DFT results

[HSE06] wurtzite aluminium nitride in P6_3mc, (B_Al + Mg_Al) complex, energetically preferred configuration in each charge state (remark: not checked against measurements): formation energy change ΔE_form of the defect in charge state 0 for a -1.5% hydrostatic change in cell volume = 6 meV, formation energy change ΔE_form of the defect in charge state 0 for a +1.5% hydrostatic change in cell volume = -13 meV, formation enthalpy change of the defect in charge state 0 with -2% equibiaxial strain in the (001) plane = 48 meV, formation enthalpy change of the defect in charge state 0 with +2% equibiaxial strain in the (001) plane = -135 meV, formation enthalpy change of the defect in charge state 0 with uniaxial loading along [100] to -1% strain, preferred orientation = -48 meV, formation enthalpy change of the defect in charge state 0 with uniaxial loading along [100] to +1% strain, preferred orientation = -54 meV
[HSE06] zinc blende gallium monoarsenide, As_Ga, energetically preferred configuration in each charge state: formation energy change ΔE_form of the defect in charge state 0 for a -1.5% hydrostatic change in cell volume = 74 meV, formation energy change ΔE_form of the defect in charge state 0 for a +1.5% hydrostatic change in cell volume = -72 meV, formation enthalpy change of the defect in charge state 0 with -2% equibiaxial strain in the (001) plane = 93 meV, formation enthalpy change of the defect in charge state 0 with +2% equibiaxial strain in the (001) plane = -128 meV, formation energy relative to the unstrained crystal at -1% strain under [110] uniaxial stress, defect charge 0 = 19 meV, formation energy relative to the unstrained crystal at +1% strain under [110] uniaxial stress, defect charge 0 = -38 meV
[HSE06] zinc blende carborundum, W_Si, energetically preferred configuration in each charge state (remark: not checked against measurements): hydrostatic strain-induced shift in formation energy for charge state q = +1 at ΔV/V = -1.5%, with E_F at the valence band maximum = 144 meV, hydrostatic strain-induced shift in formation energy for charge state q = +1 at ΔV/V = +1.5%, with E_F at the valence band maximum = -138 meV, strain-induced change in formation energy of the defect in charge state +1 with the Fermi level at the valence band maximum, most favourable orientation, (001) biaxial strain of -2% = 243 meV, strain-induced change in formation energy of the defect in charge state +1 with the Fermi level at the valence band maximum, most favourable orientation, (001) biaxial strain of +2% = -177 meV, strain-induced shift in formation energy for the lowest-energy defect orientation, uniaxial stress along [110], -1% strain, q = +1, E_F = E_VBM = 110 meV, strain-induced shift in formation energy for the lowest-energy defect orientation, uniaxial stress along [110], +1% strain, q = +1, E_F = E_VBM = -44 meV
[HSE06] o-hafnium(IV) oxide in Pca2_1, (C_O + F_O) complex, energetically preferred configuration in each charge state (remark: unreliable, as a carrier is only weakly bound; not checked against measurements): hydrostatic strain-induced shift in formation energy for charge state q = -3 at ΔV/V = -1.5%, with E_F at the valence band maximum = 260 meV, hydrostatic strain-induced shift in formation energy for charge state q = -3 at ΔV/V = +1.5%, with E_F at the valence band maximum = -246 meV, change in defect formation energy at -2% biaxial strain in the (001) plane for charge state -3, with the Fermi level at the VBM = 118 meV, change in defect formation energy at +2% biaxial strain in the (001) plane for charge state -3, with the Fermi level at the VBM = -236 meV, strain-induced shift in formation energy for charge state q = -3 with E_F at the valence band maximum, uniaxial stress along [100], ε = -1% = -30 meV, strain-induced shift in formation energy for charge state q = -3 with E_F at the valence band maximum, uniaxial stress along [100], ε = +1% = 22 meV
[HSE06] zinc blende gallium monophosphide in F-43m, Co_Ga, energetically preferred configuration in each charge state (remark: not checked against measurements): hydrostatic strain-induced shift in formation energy for charge state q = -1 at ΔV/V = -1.5%, with E_F at the valence band maximum = -20 meV, hydrostatic strain-induced shift in formation energy for charge state q = -1 at ΔV/V = +1.5%, with E_F at the valence band maximum = 18 meV, strain-induced change in formation energy of the defect in charge state -1 with the Fermi level at the valence band maximum, most favourable orientation, (001) biaxial strain of -2% = -121 meV, strain-induced change in formation energy of the defect in charge state -1 with the Fermi level at the valence band maximum, most favourable orientation, (001) biaxial strain of +2% = -116 meV, strain-induced shift in formation energy for the lowest-energy defect orientation, uniaxial stress along [110], -1% strain, q = -1, E_F = E_VBM = -68 meV, strain-induced shift in formation energy for the lowest-energy defect orientation, uniaxial stress along [110], +1% strain, q = -1, E_F = E_VBM = -28 meV
[HSE06] diamond cubic elemental silicon in Fd-3m, (As_Si + C_i) complex, energetically preferred configuration in each charge state: formation energy change ΔE_form of the defect in charge state 0 for a -1.5% hydrostatic change in cell volume = 78 meV, formation energy change ΔE_form of the defect in charge state 0 for a +1.5% hydrostatic change in cell volume = -78 meV, E_f(ε) − E_f(0) for charge state q = 0, biaxial strain ε = -2% in the (001) plane, most favorable orientation = -234 meV, E_f(ε) − E_f(0) for charge state q = 0, biaxial strain ε = +2% in the (001) plane, most favorable orientation = -317 meV, formation enthalpy change of the defect in charge state 0 with uniaxial loading along [110] to -1% strain, preferred orientation = -94 meV, formation enthalpy change of the defect in charge state 0 with uniaxial loading along [110] to +1% strain, preferred orientation = -94 meV
[HSE06] α-quartz SiO2 in P3221, As on Si's site next to a vacancy of O, in its lowest form at each charge (remark: not checked against measurements): hydrostatic strain-induced shift in formation energy for charge state q = -1 at ΔV/V = -1.5%, with E_F at the valence band maximum = 16 meV, hydrostatic strain-induced shift in formation energy for charge state q = -1 at ΔV/V = +1.5%, with E_F at the valence band maximum = -18 meV, change in defect formation energy at -2% biaxial strain in the (001) plane for charge state -1, with the Fermi level at the VBM = 41 meV, change in defect formation energy at +2% biaxial strain in the (001) plane for charge state -1, with the Fermi level at the VBM = -30 meV, strain-induced shift in formation energy for the lowest-energy defect orientation, uniaxial stress along [100], -1% strain, q = -1, E_F = E_VBM = -19 meV, strain-induced shift in formation energy for the lowest-energy defect orientation, uniaxial stress along [100], +1% strain, q = -1, E_F = E_VBM = -54 meV
[HSE06] monoclinic zirconium(IV) oxide, (Cl_O + V_Zr) complex, energetically preferred configuration in each charge state (remark: not checked against measurements): hydrostatic strain-induced shift in formation energy for charge state q = -3 at ΔV/V = -1.5%, with E_F at the valence band maximum = 162 meV, hydrostatic strain-induced shift in formation energy for charge state q = -3 at ΔV/V = +1.5%, with E_F at the valence band maximum = -155 meV, change in defect formation energy at -2% biaxial strain in the (001) plane for charge state -3, with the Fermi level at the VBM = 529 meV, change in defect formation energy at +2% biaxial strain in the (001) plane for charge state -3, with the Fermi level at the VBM = -473 meV, strain-induced shift in formation energy for charge state q = -3 with E_F at the valence band maximum, uniaxial stress along [100], ε = -1% = 127 meV, strain-induced shift in formation energy for charge state q = -3 with E_F at the valence band maximum, uniaxial stress along [100], ε = +1% = -138 meV
[HSE06] HfZrO4 in Pc, vacancy of Zr next to interstitial H, an ordered alloy, in its lowest form at each charge (remark: not checked against measurements): hydrostatic strain-induced shift in formation energy for charge state q = -3 at ΔV/V = -1.5%, with E_F at the valence band maximum = 138 meV, hydrostatic strain-induced shift in formation energy for charge state q = -3 at ΔV/V = +1.5%, with E_F at the valence band maximum = -140 meV, change in defect formation energy at -2% biaxial strain in the (001) plane for charge state -3, with the Fermi level at the VBM = 22 meV, change in defect formation energy at +2% biaxial strain in the (001) plane for charge state -3, with the Fermi level at the VBM = -168 meV, strain-induced shift in formation energy for charge state q = -3 with E_F at the valence band maximum, uniaxial stress along [100], ε = -1% = -35 meV, strain-induced shift in formation energy for charge state q = -3 with E_F at the valence band maximum, uniaxial stress along [100], ε = +1% = 24 meV
[HSE06] zinc blende Si0.5Ge0.5, (B_Ge + V_Si) complex, atomically ordered alloy, global-minimum geometry for each charge state q (remark: not checked against measurements): formation energy change ΔE_form of the defect in charge state 0 for a -1.5% hydrostatic change in cell volume = -198 meV, formation energy change ΔE_form of the defect in charge state 0 for a +1.5% hydrostatic change in cell volume = 171 meV, E_f(ε) − E_f(0) for charge state q = 0, biaxial strain ε = -2% in the (001) plane, most favorable orientation = -561 meV, E_f(ε) − E_f(0) for charge state q = 0, biaxial strain ε = +2% in the (001) plane, most favorable orientation = 177 meV, formation enthalpy change of the defect in charge state 0 with uniaxial loading along [110] to -1% strain, preferred orientation = -210 meV, formation enthalpy change of the defect in charge state 0 with uniaxial loading along [110] to +1% strain, preferred orientation = 11 meV
[HSE06] monoclinic gallium sesquioxide, Mo_Ga, energetically preferred configuration in each charge state (remark: not checked against measurements): hydrostatic strain-induced shift in formation energy for charge state q = +3 at ΔV/V = -1.5%, with E_F at the valence band maximum = 140 meV, hydrostatic strain-induced shift in formation energy for charge state q = +3 at ΔV/V = +1.5%, with E_F at the valence band maximum = -148 meV, change in defect formation energy at -2% biaxial strain in the (001) plane for charge state +3, with the Fermi level at the VBM = 243 meV, change in defect formation energy at +2% biaxial strain in the (001) plane for charge state +3, with the Fermi level at the VBM = -21 meV, strain-induced shift in formation energy for charge state q = +3 with E_F at the valence band maximum, uniaxial stress along [100], ε = -1% = -6 meV, strain-induced shift in formation energy for charge state q = +3 with E_F at the valence band maximum, uniaxial stress along [100], ε = +1% = -16 meV
[HSE06] hexagonal lanthanum sesquioxide, Ge_La, energetically preferred configuration in each charge state (remark: not checked against measurements): hydrostatic strain-induced shift in formation energy for charge state q = -1 at ΔV/V = -1.5%, with E_F at the valence band maximum = 50 meV, hydrostatic strain-induced shift in formation energy for charge state q = -1 at ΔV/V = +1.5%, with E_F at the valence band maximum = -69 meV, change in defect formation energy at -2% biaxial strain in the (001) plane for charge state -1, with the Fermi level at the VBM = -71 meV, change in defect formation energy at +2% biaxial strain in the (001) plane for charge state -1, with the Fermi level at the VBM = -180 meV, strain-induced shift in formation energy for the lowest-energy defect orientation, uniaxial stress along [100], -1% strain, q = -1, E_F = E_VBM = -42 meV, strain-induced shift in formation energy for the lowest-energy defect orientation, uniaxial stress along [100], +1% strain, q = -1, E_F = E_VBM = -37 meV
[HSE06] zinc blende ZnS in F-43m, (Cl_S + H_i) complex, energetically preferred configuration in each charge state (remark: not checked against measurements): formation energy change ΔE_form of the defect in charge state 0 for a -1.5% hydrostatic change in cell volume = 63 meV, formation energy change ΔE_form of the defect in charge state 0 for a +1.5% hydrostatic change in cell volume = -65 meV, E_f(ε) − E_f(0) for charge state q = 0, biaxial strain ε = -2% in the (001) plane, most favorable orientation = -37 meV, E_f(ε) − E_f(0) for charge state q = 0, biaxial strain ε = +2% in the (001) plane, most favorable orientation = -117 meV, formation enthalpy change of the defect in charge state 0 with uniaxial loading along [110] to -1% strain, preferred orientation = -39 meV, formation enthalpy change of the defect in charge state 0 with uniaxial loading along [110] to +1% strain, preferred orientation = -34 meV
[HSE06] wurtzite GaN in P63mc, As on N's site, in its lowest form at each charge (remark: not checked against measurements): hydrostatic strain-induced shift in formation energy for charge state q = +1 at ΔV/V = -1.5%, with E_F at the valence band maximum = 324 meV, hydrostatic strain-induced shift in formation energy for charge state q = +1 at ΔV/V = +1.5%, with E_F at the valence band maximum = -315 meV, change in defect formation energy at -2% biaxial strain in the (001) plane for charge state +1, with the Fermi level at the VBM = 614 meV, change in defect formation energy at +2% biaxial strain in the (001) plane for charge state +1, with the Fermi level at the VBM = -471 meV, strain-induced shift in formation energy for the lowest-energy defect orientation, uniaxial stress along [100], -1% strain, q = +1, E_F = E_VBM = 89 meV, strain-induced shift in formation energy for the lowest-energy defect orientation, uniaxial stress along [100], +1% strain, q = +1, E_F = E_VBM = -106 meV
[HSE06] alpha-Al2O3 in R-3c, P on O's site, in its lowest form at each charge (remark: not checked against measurements): hydrostatic strain-induced shift in formation energy for charge state q = +1 at ΔV/V = -1.5%, with E_F at the valence band maximum = 391 meV, hydrostatic strain-induced shift in formation energy for charge state q = +1 at ΔV/V = +1.5%, with E_F at the valence band maximum = -388 meV, change in defect formation energy at -2% biaxial strain in the (001) plane for charge state +1, with the Fermi level at the VBM = 976 meV, change in defect formation energy at +2% biaxial strain in the (001) plane for charge state +1, with the Fermi level at the VBM = -765 meV, strain-induced shift in formation energy for the lowest-energy defect orientation, uniaxial stress along [100], -1% strain, q = +1, E_F = E_VBM = 146 meV, strain-induced shift in formation energy for the lowest-energy defect orientation, uniaxial stress along [100], +1% strain, q = +1, E_F = E_VBM = -153 meV
[HSE06] rutile SnO2 in P42/mnm, F on O's site next to N on O's site, in its lowest form at each charge (remark: not checked against measurements): formation energy change ΔE_form of the defect in charge state 0 for a -1.5% hydrostatic change in cell volume = 70 meV, formation energy change ΔE_form of the defect in charge state 0 for a +1.5% hydrostatic change in cell volume = -71 meV, formation enthalpy change of the defect in charge state 0 with -2% equibiaxial strain in the (001) plane = 95 meV, formation enthalpy change of the defect in charge state 0 with +2% equibiaxial strain in the (001) plane = -107 meV, formation energy relative to the unstrained crystal at -1% strain under [100] uniaxial stress, defect charge 0 = 10 meV, formation energy relative to the unstrained crystal at +1% strain under [100] uniaxial stress, defect charge 0 = -12 meV
[PBEsol] CaF2-type cobalt disilicide, C_Si (remark: not checked against measurements): formation energy relative to the unstrained crystal at -1.5% hydrostatic volume strain = -126 meV, formation energy relative to the unstrained crystal at +1.5% hydrostatic volume strain = 115 meV, formation energy relative to the unstrained crystal at +2% biaxial strain in the (001) plane = 110 meV, change in defect formation energy at -1% strain under uniaxial stress along [100] = -20 meV, change in defect formation energy at +1% strain under uniaxial stress along [100] = 19 meV
[HSE06] bixbyite scandium sesquioxide, (V_O + V_O) complex, energetically preferred configuration in each charge state (remark: the supercell may bias an open shell's anisotropy; not checked against measurements): hydrostatic strain-induced shift in formation energy for charge state q = -1 at ΔV/V = -1.5%, with E_F at the valence band maximum = 19 meV, hydrostatic strain-induced shift in formation energy for charge state q = -1 at ΔV/V = +1.5%, with E_F at the valence band maximum = -32 meV, strain-induced change in formation energy of the defect in charge state -1 with the Fermi level at the valence band maximum, most favourable orientation, (001) biaxial strain of -2% = -106 meV, strain-induced change in formation energy of the defect in charge state -1 with the Fermi level at the valence band maximum, most favourable orientation, (001) biaxial strain of +2% = -194 meV, strain-induced shift in formation energy for the lowest-energy defect orientation, uniaxial stress along [110], -1% strain, q = -1, E_F = E_VBM = -33 meV, strain-induced shift in formation energy for the lowest-energy defect orientation, uniaxial stress along [110], +1% strain, q = -1, E_F = E_VBM = -56 meV
[HSE06] beta-Si3N4 in P63/m, Au on Si's site, in its lowest form at each charge (remark: the supercell may bias an open shell's anisotropy; not checked against measurements): hydrostatic strain-induced shift in formation energy for charge state q = -2 at ΔV/V = -1.5%, with E_F at the valence band maximum = 347 meV, hydrostatic strain-induced shift in formation energy for charge state q = -2 at ΔV/V = +1.5%, with E_F at the valence band maximum = -356 meV, change in defect formation energy at -2% biaxial strain in the (001) plane for charge state -2, with the Fermi level at the VBM = 588 meV, change in defect formation energy at +2% biaxial strain in the (001) plane for charge state -2, with the Fermi level at the VBM = -723 meV, strain-induced shift in formation energy for the lowest-energy defect orientation, uniaxial stress along [100], -1% strain, q = -2, E_F = E_VBM = -20 meV, strain-induced shift in formation energy for the lowest-energy defect orientation, uniaxial stress along [100], +1% strain, q = -2, E_F = E_VBM = -192 meV
[HSE06] indium gallium zinc oxide in P2/m, (W_In + Zn_Ga) complex, cations ordered, energetically most favourable configuration at each charge (remark: the supercell may bias an open shell's anisotropy; not checked against measurements): hydrostatic strain-induced shift in formation energy for charge state q = +1 at ΔV/V = -1.5%, with E_F at the valence band maximum = 66 meV, hydrostatic strain-induced shift in formation energy for charge state q = +1 at ΔV/V = +1.5%, with E_F at the valence band maximum = -76 meV, change in defect formation energy at -2% biaxial strain in the (001) plane for charge state +1, with the Fermi level at the VBM = -168 meV, change in defect formation energy at +2% biaxial strain in the (001) plane for charge state +1, with the Fermi level at the VBM = 176 meV, strain-induced shift in formation energy for charge state q = +1 with E_F at the valence band maximum, uniaxial stress along [100], ε = -1% = -10 meV, strain-induced shift in formation energy for charge state q = +1 with E_F at the valence band maximum, uniaxial stress along [100], ε = +1% = 6 meV